Computed values

monoclinic Bi3SbSeTe5 (space group Cm), ultrathin sheet, 1-layer / r2SCAN+D3(BJ) (remark: doubtful) / E_vac − E_CBM 4.18 eV
beta-TaNO (space group P21/c), (010) surface, 5.0 Å film / PBEsol / E_vac − E_CBM 2.59 eV